crystal & space group & system & method & remark & result \\
\hline
hexagonal YFe$_{3}$Si$_{2}$ & P6/mmm, no. 191 & (10$\bar{1}$1) surface & r²SCAN & - & vacuum work function 4.22 eV \\
monoclinic RuOsP$_{4}$ & P2/m, no. 10 & - & r²SCAN+rVV10 & - & net magnetization 0.00 μB per atom \\
monoclinic AlWO$_{4}$ & P2$_{1}$/c, no. 14 & - & r²SCAN+U & - & net magnetization 0.00 μB per atom \\
Mn8Fe3H22 & P-43m & - & r²SCAN & - & K$_{0}$ 81 GPa \\
Sc2Ta2W3Re2 & I4mm & - & r²SCAN+rVV10 & - & shear modulus of elasticity 68 GPa; modulus of elasticity 183 GPa \\
trigonal Na$_{3}$Ti$_{3}$Mo$_{4}$Si$_{4}$N$_{16}$ & P3m1, no. 156 & - & r²SCAN & - & E$_{f}$ -1.09 eV atom⁻¹ \\
rhombohedral KScO$_{2}$ & R$\bar{3}$m, no. 166 & - & r²SCAN & - & K$_{0}$ 109 GPa \\
monoclinic Rb$_{3}$W$_{2}$O$_{8}$ & C2/c, no. 15 & - & r²SCAN & the magnetic order is undecided & net magnetization 0.08 μB per atom \\
WPtAg & P2/m & (001) surface & RPA, on RPBE's structures & - & E$_{ads}$^RPA(CO) -0.22 eV \\
Ba3Ir2O9 & P-3m1 & - & HSE & - & calculated band gap 1.98 eV \\
orthorhombic Ti$_{2}$BC & Pmma, no. 51 & - & r²SCAN & - & shear modulus of elasticity 170 GPa; modulus of elasticity 406 GPa \\
tetragonal Ta$_{3}$Re$_{2}$ & I4/mmm, no. 139 & spin polarization neglected & r²SCAN & - & E$_{f}$ -0.46 eV atom⁻¹ \\
cubic Os$_{2}$TaAl & Fm$\bar{3}$m, no. 225 & (221) surface & r²SCAN & - & γ$_{surf}$ 3.53 J m-2 \\
cubic Y$_{4}$CuTe$_{4}$ & P$\bar{4}$3m, no. 215 & - & r²SCAN+rVV10 & - & density 6.39 g/cm³; energy relative to competing phases 230 meV/atom; energy of cohesion 4.69 eV atom⁻¹; density of states at the Fermi energy 0.64 per eV per atom \\
cubic Pt$_{63}$Bi & Fm$\bar{3}$m, no. 225 & - & r²SCAN & - & average volume per atom 15.4 Å³ per atom \\
Mn13Ge2I24 & P-3 & (0001) surface & r²SCAN & - & γ$_{surf}$ 0.02 J m-2 \\